[GW (G₀W₀@PBE)] In2Al3As5 (R3m): computed band gap = 1.52 eV
[PBE] Ga4N3As (Pmm2): lattice constant a = 3.381 Å, lattice constant b = 6.956 Å, lattice constant c = 4.820 Å, density = 5.798 g/cm³, mean distance to the nearest neighbour = 2.052 Å
[LDA] In3ScO6 (R32) (remark: doubtful: it includes the strain energy of another functional's geometry): formation energy = -2.41 eV per atom
[PBEsol] GaAlP2 (Pmm2): volume = 20.3 Å³ per atom
[rev-vdW-DF2] HfPtS4 (P2/m), +1.5% equibiaxial strain in (100) (remark: doubtful): hole mass (harmonic mean over directions) = 0.770 m_e
[PET-OMat-S (machine-learned potential)] potassium metaniobate (P4mm), biaxially strained by -2.4% in the (001) plane, cell otherwise fixed: energy relative to the unstrained cell = 20.58 meV/atom, mean in-plane stress, positive in tension = -10.54 GPa
[PBE+U] Ba3VCr2O9 (P63/mmc): lattice constant a = 5.695 Å, lattice constant c = 13.99 Å
[PBE] V2Al9Pb3 (P-3m1): formation energy = 0.20 eV per atom
[r2SCAN+rVV10] SnZnS2 (P-6m2): mean electron effective mass = 0.77 electron masses
[GFN1-xTB (tight binding)] SC16 copper monobromide, pressurized to 6 GPa: lowest optical phonon at the zone centre (negative if imaginary) = 44.74 cm⁻¹
[LDA] Sm2YCdZn4 (R-3m), uniaxial strain ∥ [0001]: -2%: volume = 20.2 Å³ per atom
[PBE] La2FeAlO6 (I4/m), -1.5% equibiaxial strain in (110): lattice constant c = 7.641 Å